First-principles data

## Hg2BeSTe2 (Imm2)
RPBE+D3 results
remark: doubtful: it includes the strain energy of another functional's geometry
E_f: -0.12 eV/atom